low-density a-InGaZnO4 model with ρ = 5.24 g·cm⁻³, O atom (of a hydroxyl; neighbours Ga at 1.88 Å (which has 4 O), In at 2.15 Å (5 O); H at 0.966 Å; 0.97 Å from the defect) at interstitial H (charge +1; as a hydroxyl; nearest metals Ga at 2.4 Å, In at 2.6 Å, Zn at 3.2 Å, Zn at 3.4 Å and Ga at 3.8 Å), smeared by 1 eV, energy axis anchored to the peak position measured for ZnO
functional: r²SCAN with a full core hole
remark: such values missed their lab check; a learned potential made the glass; the structure isn't a minimum in HSE06
leading-edge position of the O K-edge XAS at σ_abs = 0.25 Mb: 533.81 eV
E_centroid (O K-edge XAS, 528–548 eV): 539.69 eV
O K-edge XAS peak position (1st of 4 peaks): 535.7 eV
O K-edge photoabsorption peak location (no. 2 of 4): 537.8 eV
O K-edge absorption peak energy (3rd of 4 peaks): 541.2 eV
O K-edge XAS peak position (4th of 4 peaks): 546.9 eV